Computed values

r2SCAN+rVV10 gives MoO2Cl2 adsorbed on a full inhibitor layer of ethanol (bound by EtOH → C2H5O* + ½ H2; 5.7 per nm²) on bare (0001) face of ruthenium (A = 1.57 nm² per cell) (remark: the adsorbed precursor is ionized, so this holds only at about one per cell) a shortest molybdenum–hydrogen distance, from the molecule to an inhibitor of 3.18 angstrom, a precursor Mo height above the top non-hydrogen atom of the undisturbed layer of 2.0 angstrom and a net charge of the adsorbed molecule by Bader charge analysis of -0.44 e.
RPBE//rev-vdW-DF2 predicts that the reaction CH3N* → CH2N* + H* on Si-terminated NiSi2(111) (remark: not checked against measurements) has a surface reaction energy ΔE, each adsorbate in its own cell of -0.20 eV.
RPBE//r2SCAN+rVV10 predicts that a rearranged configuration of F-bearing a-HfO2 after F-for-O substitution (0.8 O nm⁻², 2 F per O) (surface area of 1.20 nm² per cell) (remark: one patch of a glass that a learned potential made) has a vacuum-level shift ΔE_vac from the unmodified surface, with the slab-interior potential as reference of -0.25 eV.
ωB97M-V//ωB97X-D3(BJ) gives the gas-phase dissociation Ru(dmae)⁻ → Ru⁻ + dmae (dmae: 2-dimethylaminoethoxo) (remark: not checked against measurements; an atom's spin-orbit lowering may be too small) a fragmentation energy at 0 K of 2.85 eV.
scalar-relativistic Hartree-Fock gives the Rb–Rh pair (neutral atoms, isolated) (lowest-lying state found, measured from the free-atom dissociation limit) (remark: not checked against measurements) a two-body interaction energy at 2.2 Å separation of 2.294 eV.
ωB97M-V/SMD//B3LYP-D4 predicts that the aqueous cleavage of the In-N bond of [In(OH)3-NH2]⁻ (a cluster model of InN in an alkali) by acid hydrolysis with H3O⁺ (3 more waters included explicitly, 1 mol dm⁻³ etchant, proceeds by hydrolysis) (remark: this method missed its lab check; includes the metal's uptake of water; the metal may hold too few waters) has a Gibbs free energy of the reactant complex relative to the separated reactants at 25 °C of -115.3 kJ mol⁻¹, an activation free energy ΔG‡ for breaking the In-N bond at 25 °C (referenced to infinitely separated reactants) of -70.3 kJ mol⁻¹ and a ΔG of the product complex vs. separated reactants (25 °C) of -94.9 kJ mol⁻¹.
harmonic transition-state theory on r2SCAN+rVV10//rev-vdW-DF2 predicts that dissociation of adsorbed MoOCl3 into MoOCl2* and Cl* on Si-terminated t-MoSi2(112) (tetragonal) (remark: the same calculation in rev-vdW-DF2 missed its lab check on barriers; it probably has a faster way to split) has a lg(k_fwd/s⁻¹) at 200 °C of 12.3, a lg(k_fwd/s⁻¹) at 300 °C of 12.3, a lg(k_fwd/s⁻¹) at 400 °C of 12.3, a log10 k_b (s⁻¹ per site, unit coverages) at 300 °C of 2.2 and a log10 of the fraction of gas-phase collisions with the surface that lead to reaction at 300 °C of 0.0.
CCSD(T)//ωB97X-D3(BJ) predicts that the ionizing electron–Re(OH)3 collision producing Re(OH)2 + OH⁺ + 2e in the gas phase (remark: not checked against measurements; includes a large, rough spin-orbit shift; a ground state's spin is unsure) has a minimum energy thermochemically required for the reaction at 0 K of 16.96 eV.
PBE0-D3(BJ) gives gaseous ZrBr (remark: spin-orbit coupling is treated only roughly; a ground state's spin is unsure) a d(Zr-Br), centre to ligand of 2.498 angstrom, an IAO atomic charge at the Zr center of 0.40 e and a net Bader charge on the Zr center of 0.66 e.
DD-PBE0 + transition-state theory with r2SCAN prefactors predicts that oxygen vacancy (V_O) in amorphous gallium zinc oxide with Ga:Zn = 1:1 (averaged over samples) (remark: a learned potential made the glass; not checked against measurements) has an activation energy of diffusion for the defect in the +2 charge state, 100–400 °C of 1.83 eV.
PBE0-D3(BJ) gives the gas-phase reaction LaCl2(OiPr) → LaCl2 + OiPr (remark: not checked against measurements) a bond dissociation enthalpy (BDE) at 298 K of 478.5 kJ mol⁻¹ and a ΔS of reaction at T = 298 K and p = 1 bar of 159 J/(mol K).
DFT (LDA) predicts that ZrO2, tetragonal, S.G. P42/nmc, 9.38% of cation sites occupied by Si (0 GPa, Zr29Si3O64 quasirandom supercell, single configuration) (remark: not checked against measurements) has a pseudocubic lattice parameter, shortest axis of 4.998 angstrom, a second-longest pseudocubic lattice parameter of 5.059 angstrom and a largest pseudocubic lattice parameter of 5.059 angstrom.
ωB97X-D3(BJ) gives the gas-phase reaction Hf(CH3)2Cp2 + Si(O)(OSiH3)2 → Hf(OSi(OSiH3)2(cyclo[CHCHCHCHCH]))(CH3)2Cp (second reactant: a molecular model of a silanone, which is an Si=O; surface modeled: silica) an entropy of the singlet transition state relative to the separated reactants at 298 K and 1 bar of -211.9 J/(mol K) and a ZPVE term in the enthalpy barrier for the singlet channel with respect to infinitely separated reactants of 7.1 kJ mol⁻¹.
DFT-r2SCAN gives the N-S pair, with N interstitial and S substituting off-center for Al, in aluminum (Fm-3m, no. 225) (supercell: 108 sites, separation: 3.15 Å, shared host neighbors: none, Al neighbors: 4 for N, 3 for S) a distance of the sulfur atom from its nominal lattice position of 0.76 angstrom.
ωB97M-V/SMD//B3LYP-D4 gives the H3PO4-induced splitting of the Si–N bond in a water-solvated silicon nitride cluster (Si(NHSiH3)2(NH2)-NHSiH3) (associative pathway, 3 additional explicit waters, etchant concentration 1 mol/L) (remark: this method missed its lab check) a Gibbs free energy of the reactant complex relative to the separated reactants at 25 °C of -10.6 kJ mol⁻¹, a Gibbs free energy of the first transition state (Si-O bond formation) relative to the separated reactants at 25 °C of 19.2 kJ mol⁻¹, a Gibbs free energy of the first intermediate (adduct) relative to the separated reactants at 25 °C of -20.0 kJ mol⁻¹, a relative Gibbs energy of TS2 (hydrogen transfer, 25 °C, separated reactants as zero) of -18.2 kJ mol⁻¹, a relative Gibbs energy of the adduct INT2 (25 °C, separated reactants as zero) of -19.0 kJ mol⁻¹ and a relative Gibbs energy of TS3 (Si-N scission, 25 °C, separated reactants = 0) of -6.0 kJ mol⁻¹.
PBEsol ΔSCF on r2SCAN+rVV10 geometries gives an F atom (in F4S, which has no bond to the surface; bonded to S; F-S 1.69 Å; one of 2 alike) of reacted SF6 (split into F4S (with no bond to the surface) and 2 × F (on Si)) on Si0.5Ge0.5(100)-(2×1), with one H on each dimer atom (coverage 0.82 per nm²) (remark: its lab check passed, but had no case like this; one random arrangement of the alloy; other products may be lower; less sure, as electrons probably drifted into a level that the hole pulls down) a F 1s BE (vs. E_vac of the adsorbate-free surface, one-point calibration to experiment) of 690.55 eV.